Calculations on oxygen at an interstitial site near the junction of monoclinic-phase HfO2(001) and amorphous SiO2 (2.1 Å into the monoclinic HfO2 from interface 1, bonded to 1 O at charge +2, bonded to 1 Hf + 2 Si at charge -2) with HSE06 (remark: one site in one model; a metastable level; includes a wider rearrangement of the stack; the defect moves or rebonds away from this site; not converged with the cell's size; its depth differs with its charge; this method missed its lab check; includes rebonding) yield a vertical charge-transition level from +1 to 0, measured from the m-HfO2 valence-band maximum of 4.23 eV, an energy gained by relaxing the defect in charge state 0 from the geometry of charge state +1 of 3.05 eV and a mass-weighted atomic displacement on charge capture or emission, ΔQ (+1/0) of 25.6 amu^½ Å.